DFT results

crystal; symmetry; theory; result
Ba2CuPdO4; P-1; r2SCAN meta-GGA; theoretical band gap 0.41 eV
LuBi2O4Br; P4/mmm; r²SCAN+rVV10; "shear modulus 47 GPa; Young's modulus 118 GPa"
Y₂Fe₂Co₁₅; R-3m, #166; r2SCAN meta-GGA; volume 12.7 Å³/atom
Pb2IClF2; P4mm; r²SCANh; net magnetic moment 0.00 μB/atom
BiMnO(AsO₄); P-1, #2; r²SCAN+rVV10; volume 13.5 Å³/atom
Li₃F₅; P4₂/m, #84; DFT (PBE); volume 10.6 Å³/atom
NiPt₂In₆; I4/mmm, #139; r2SCAN meta-GGA; formation energy -0.46 eV/atom
RbScCrF₆; P4mm, #99; HSE06 hybrid DFT; "narrowing of the HSE06 gap on aligning the spins 0.37 eV; HSE06 gap with parallel spins 3.49 eV"